Formula & Symmetry & Method & Remark & Ionic contribution to the Pockels coefficient r33 [pm/V] & Ionic contribution to the Pockels coefficient r13 [pm/V] & Ionic contribution to the Pockels coefficient r51 [pm/V] & Ionic contribution to the Pockels coefficient r41 [pm/V] & Ionic contribution to the Pockels coefficient r22 [pm/V] & Ionic contribution to the Pockels coefficient r11 [pm/V] \\
\hline
KCd(NO2)3 & R3 & r2SCAN meta-GGA & signs depend on the cell's orientation & -1.57 & 0.73 & -0.21 & -1.37 & -0.77 & -0.18 \\